Q: What does r²SCAN with HSE06 band edges give for a Ta-on-vanadium antisite in TaVO₅ (P2₁/c, No. 14) (4e site at (0.35, 0.24, 0.91), most favorable growth conditions for the defect)?
A: The formation energy with Fermi level at valence band top (charge 0) is 0.69 eV.

Q: What does r²SCAN with HSE06 band edges give for O incorporated on the F sublattice in calcium nitride fluoride (Ca₂NF) (Fd3̄m, No. 227) (growth conditions giving the lowest defect formation energy) (remark: further charges may be stable)?
A: The formation energy with Fermi level at valence band top (charge 0) is 0.86 eV.

Q: What does r²SCAN with HSE06 band edges give for Nb incorporated on the Zr sublattice in cubic perovskite barium zirconate (growth conditions giving the lowest defect formation energy) (remark: further charges may be stable)?
A: The formation energy with Fermi level at valence band top (charge +1) is -3.74 eV, the formation energy with Fermi level at valence band top (charge 0) is 0.09 eV, the formation energy with Fermi level at valence band top (charge -1) is 4.88 eV and the formation energy with Fermi level at valence band top (charge -2) is 9.52 eV.

Task: estimate the r²SCAN with HSE06 band edges result for O incorporated on the N sublattice in Mg₂GaSbN₄ (Pmn2₁, No. 31) (2a site at x = 0, y = 0.34, z = 0.13, in equilibrium with the competing phases the host would decompose into) (remark: further charges may be stable).
Answer: formation energy with Fermi level at valence band top (charge +1) -0.31 eV